Compound, Symmetry, Case, Method, Remark, Result
zirconium tantalum selenide (Zr₃TaSe₈), -, "Vac_{Zr}⁰ (site 2 of 2) in a sheet, 36-site supercell", GGA-PBEsol, -, average DOS within approximately ±0.4 eV of the Fermi level 0.314 states/eV per atom
cadmium mercury zinc selenide (CdHg₂Zn₂Se₅), R3m, "(112̄0) surface plane, film thickness 8.4 Å", HSE, -, ⟨dNN⟩ 2.513 Å; slab thickness between the outermost nuclei 7.102 Å; shortest interatomic distance 2.399 Å
InVO₄-V, -, "Li_{V}, 1 in every 4 substituted", B1WC, -, theoretical largest eigenvalue gap in the neighborhood of the Fermi level 0.736 eV; theoretical HOMO-LUMO gap 0.000 eV; total spin magnetic moment of the cell 4 μB; largest local spin magnetic moment μ_spin 0.561 μB
YLuGe₂O₇, C2, "H_{O} (site 3 of 4), 1 in every 21 substituted", r²SCAN+rVV10, -, total spin magnetic moment of the cell 1 μB; largest local spin magnetic moment μ_spin 0.091 μB
intermetallic Pt₃Zn₂, -, "(0001) film, ≈11-Å-thick layer, film plane {111} in the underlying cubic frame, outermost Pt exchanged for Ni", GGA-PBEsol, -, vacuum work function 4.72 eV
TaRuCoZn, F-43m, "neutral Ru vacancy, 32-atom cell, from the pure elements", r²SCAN, -, formation enthalpy 1.96 eV
intermetallic Y₅RuCu₄, -, "(110) film, ≈7 Å thick, Cu → Au substitution at the outermost Cu sites", HSE, -, theoretical bandgap 0.00 eV
intermetallic HfAuIn(110) slab, I4/mmm, film thickness 9.5 Å, r²SCAN+SOC, -, average DOS within approximately ±0.2 eV of the Fermi level 0.454 states/eV per atom
Ag₂AsSe₃(010) slab, Imm2, film thickness 12.0 Å, r²SCAN, -, average DOS within approximately ±0.2 eV of the Fermi level 0.395 states/eV per atom
Sc₄TiO₄Se₄(001) slab, C2/m, film thickness 16.2 Å, MACE-MPA-0 (machine-learned potential), -, γ_surf 0.58 J/m^2
intermetallic Ag₈Ga, I4/mmm, "Vac_{Ag}⁰ (next to 10 Ag and 2 Ga), 27-site supercell", r²SCAN, -, average DOS within approximately ±0.4 eV of the Fermi level 0.282 states/eV per atom
vacancy-ordered double perovskite Rb₂PdBr₆(110) slab, -, film thickness 10.9 Å, HISS, -, theoretical bandgap 2.12 eV
intermetallic CaSc₂Pt₃, P4/mmm, -, PET-MAD-S 1.6 (machine-learned potential), -, elastic constant C44 42.04 GPa; Voigt-Reuss-Hill Poisson ratio ν_VRH 0.303; polycrystalline longitudinal sound velocity 3.723 km s⁻¹; aggregate shear-wave velocity VS 1.980 km s⁻¹; ΘD (elastic) 247.3 K
ordered Sn₀.₅Ge₀.₂₅Si₀.₂₅(100) slab, Ama2, 8.5 Å layer with hydrogen surface passivation, HSE, -, theoretical bandgap 1.43 eV
Cs₂TaCl₄I₂, I4/mmm, -, optB88-vdW, "doubtful: a missing or small moment may come from starting with too little spin, or none", theoretical bandgap 0.00 eV
Sc₄Te₄Se(110) slab, C2/m, film thickness 15.1 Å, HSE, -, vacuum work function 3.63 eV